Q: What does HSE06-D3(BJ)//r2SCAN+rVV10 give for aniline adsorbed on chlorinated monoclinic HfO₂(1̄11) slab with a terminal Cl density of 2.3 nm⁻² and a bridging Cl density of 6.9 nm⁻² (A = 1.31 nm² per cell) (remark: not checked against measurements; includes the strain of a crowded layer)?
A: The molecular adsorption energy (negative if bound) is -0.76 eV.

Q: What does RPBE//r2SCAN+rVV10 give for H2 adsorbed on a full inhibitor layer of HCOOH (bound by HCOOH → CHO2* + ½ H2; 7.4 per nm²) on clean (110) surface of tungsten (A = 1.48 nm² per cell) (remark: r2SCAN+rVV10 missed its lab check on layers' densities and losses)?
A: The molecular adsorption energy (negative if bound) is 0.04 eV.

Task: estimate the RPBE//r2SCAN+rVV10 result for (1,3-cyclohexadiene)(methylcyclopentadienyl)iridium adsorbed on clean (111) surface of copper (A = 0.88 nm² per cell) (remark: not checked against measurements).
Answer: molecular adsorption energy (negative if bound) 0.48 eV

Q: What does optB88-vdW//r2SCAN+rVV10 give for Mo(CO)6 adsorbed on a full inhibitor layer of HCOOH (bound by HCOOH → CHO2* + ½ H2; 5.6 per nm²), less one molecule per cell, on bare TiN(100) slab (A = 1.78 nm² per cell) (remark: not checked against measurements; its electronic state is in doubt)?
A: The molecular adsorption energy (negative if bound) is -0.98 eV.